- amorphous In-Ga-Zn oxide (In:Ga:Zn = 2:1:1), O atom (of a hydroxyl; neighbours Ga at 1.88 Å (which has 4 O), Ga at 1.92 Å (5 O); H at 0.981 Å; 0.98 Å from the defect) at interstitial H (charge +1; as a hydroxyl; nearest metals Ga at 2.4 Å, Ga at 2.6 Å, Ga at 2.8 Å, In at 3.1 Å and Zn at 3.1 Å): HSE06 ΔSCF on r2SCAN geometries (remark: a learned potential made the glass; without the cell's charged background, about 0.2 eV higher per unit of positive charge) O 1s core-level binding energy shift relative to the O average in the defect-free film 2.20 eV
- Mo(110)–amorphous Al2O3–Mo(110) junction with O added at an areal density of 6.2 nm⁻², O atom (bonded to 1 Al at 1.76 Å and 2 Mo at 2.06 to 2.10 Å; 3.6 Å from the defect's centre; 1.9 Å into the amorphous Al2O3 from the electrode's outer plane) at interstitial C (in the electrode's outer plane) in a stack: r2SCAN ΔSCF (remark: atoms' shifts narrowly missed their lab check; one small model of the interface; the stack has a lower, rebuilt form; includes a wider rearrangement of the stack) O 1s core-level shift relative to the same atom in the defect-free structure -0.67 eV
- non-crystalline InGaZnO4 formed by cooling at 270 kelvin per picosecond, O atom (neighbours In at 2.03 Å (which has 5 O), In at 2.07 Å (5 O), In at 2.10 Å (6 O); 2.58 Å from the defect) at an O vacancy with one H 4.6 Å away (charge +1; as H on metal; the missing O was bonded to 1 In and 3 Zn; the metals nearest to the vacant site are Zn at 1.9 Å, Zn at 2.3 Å, In at 2.6 Å, Zn at 2.9 Å and Ga at 3.2 Å): HSE06 ΔSCF on r2SCAN geometries (remark: not checked against measurements; a learned potential made the glass; includes a lasting rearrangement of the glass; without the cell's charged background, about 0.2 eV higher per unit of positive charge) O 1s core-level binding energy shift relative to the O average in the defect-free film -0.68 eV
- amorphous SiO2 capped with amorphous Al2O3, O atom (bonded to 2 Si at 1.57 to 1.78 Å with an angle of 152°; 2.3 Å from the defect's centre; 5.6 Å into the amorphous SiO2 from the interface) at interstitial H (charge -1; 4.5 Å into the amorphous SiO2 from the interface) in a stack: r2SCAN ΔSCF on HSE06 geometries (remark: atoms' shifts narrowly missed their lab check; one small model of the interface) O 1s core-level shift relative to the same atom in the defect-free structure -2.67 eV
- amorphous InGaZnO4 capped with amorphous Al2O3, O atom (bonded to 3 Al at 1.80 to 1.90 Å; 2.8 Å from the defect's centre; 1.0 Å into the amorphous Al2O3 from the interface) at an O vacancy with added F (charge +1; 0.9 Å into the amorphous Al2O3 from the interface) in a stack: PBEsol ΔSCF on HSE06 geometries (remark: atoms' shifts narrowly missed their lab check; one small model of the interface; includes a wider rearrangement of the stack; atoms move off their sites) ΔBE(O 1s) vs. the interior mean of defect-free amorphous Al2O3 0.99 eV, O 1s initial-state shift with respect to the average binding energy in the interior of the amorphous Al2O3 without the defect 1.17 eV, final-state relaxation component of the oxygen 1s photoemission shift from the average line inside the amorphous Al2O3 before the defect is introduced -0.18 eV
- amorphous InZnO_x (In/Zn = 1/1), O atom (of a hydroxyl; neighbours Zn at 1.90 Å (which has 4 O), Zn at 2.03 Å (4 O), In at 2.35 Å (5 O); H at 1.002 Å; 1.0 Å from the defect) at interstitial H (charge +1; as a hydroxyl; nearest metals Zn at 2.5 Å, Zn at 2.5 Å, In at 2.7 Å, In at 3.0 Å and In at 3.0 Å): LAK ΔSCF on r2SCAN geometries (remark: a learned potential made the glass; without the cell's charged background, about 0.2 eV higher per unit of positive charge) O 1s core-level binding energy shift relative to the O average in the defect-free film 1.92 eV
- TiN(111)/orthorhombic Hf0.5Zr0.5O2/TiN(111) stack, added O atom (bonded to 4 Ti at 1.90 to 2.01 Å; 2.6 Å into the electrode from the electrode's outer plane that the polarization points towards) at interstitial O (2.6 Å into the electrode from the electrode's outer plane that the polarization points towards) in a stack: r2SCAN ΔSCF (remark: atoms' shifts narrowly missed their lab check; one small model of the interface; a lower structure may be missing; the stack's own moments are left out; the shift's zero is unsure by a few tenths of an eV; includes this model's interface dipole) O 1s core-level binding energy shift, referenced to the mean line 3 to 5.5 Å from the metal in orthorhombic Hf0.5Zr0.5O2 without the defect -1.25 eV
- α-Al2O3, yttrium–hydrogen defect pair (Y_Al–H_i), charge -1, atom: O with 3 Al at 1.82 to 1.93 Å and 1 Y at 2.10 Å, 2.1 Å from the defect: PBEsol ΔSCF on r2SCAN geometries (remark: such values missed their lab check) change in oxygen 1s binding energy from its perfect-crystal value -0.83 eV
- HfO2/SiO2 on Si(001) (model 2), O atom (bonded to 2 Si at 1.63 to 1.64 Å with an angle of 149°; 2.0 Å from the defect's centre; at the Si/SiO2 interface at the channel's upper face) at a Si dangling bond (backed by two Si and one O) with added F (charge 0; 0.1 Å into the amorphous SiO2 from the Si/SiO2 interface at the channel's upper face) in a stack: r2SCAN ΔSCF on HSE06 geometries (remark: atoms' shifts narrowly missed their lab check; one small model of the interface) ΔEB(O 1s) relative to the average inside the defect-free amorphous SiO2 on the upper channel surface -1.00 eV
- SiO2 on Si0.75Ge0.25(110) strained to Si, O atom (bonded to 2 Si at 1.60 to 1.67 Å with an angle of 140°; 3.3 Å from the defect's centre; 0.4 Å into the amorphous SiO2 from the interface) at a Si dangling bond (backed by three Si, a centre of the Pb family) (charge -1; 0.6 Å into the Si0.75Ge0.25 from the interface) in a stack: r2SCAN ΔSCF on HSE06 geometries (remark: atoms' shifts narrowly missed their lab check; one small model of the interface) ΔBE(O 1s) vs. the interior mean of defect-free amorphous SiO2 -1.53 eV
- c-In2O3, magnesium–titanium defect pair (Mg_In–Ti_In), charge 0, on the In site with 6 O at 2.18 Å and the In site with 6 O at 2.13 to 2.23 Å, atom: O with 1 Ti at 2.06 Å, 2 In at 2.13 to 2.20 Å and 1 Mg at 2.15 Å, 2.1 Å from the defect: r2SCAN ΔSCF (remark: such values missed their lab check) change in oxygen 1s binding energy from its perfect-crystal value -0.23 eV, initial-state contribution to the O 1s core-level shift relative to the perfect crystal -0.29 eV, ΔEB(O 1s) due to final-state effects (vs. the pristine host) 0.06 eV
- amorphous HfO2 capped with amorphous La2O3, O atom (bonded to 3 La at 2.29 to 2.57 Å; 2.2 Å from the defect's centre; 5.2 Å into the amorphous La2O3 from the interface) at an O vacancy (charge +2; 3.5 Å into the amorphous La2O3 from the interface) in a stack: r2SCAN ΔSCF on HSE06 geometries (remark: atoms' shifts narrowly missed their lab check; one small model of the interface; includes a wider rearrangement of the stack) O 1s core-level shift relative to the same atom in the defect-free structure 0.22 eV